Calculated properties

HfSeTe, nanosheet; LDA (remark: doubtful: it includes the strain energy of another functional's geometry); E_mix (reference: HfSe2 and HfTe2 sheets of the same type) 1.240 meV per atom